{"compound": "K2LiAlP2", "space_group": "Ibam", "method": "r2SCAN meta-GGA", "calculated density [g/cm³]": 2.09, "formation energy ΔE_cp relative to the most competing phases [meV atom⁻¹]": -76, "E_coh per atom [eV/atom]": 3.07}
{"compound": "LiSr2ReO6", "space_group": "I4/m", "method": "r2SCAN meta-GGA", "calculated density [g/cm³]": 6.33, "formation energy ΔE_cp relative to the most competing phases [meV atom⁻¹]": -26, "E_coh per atom [eV/atom]": 5.55}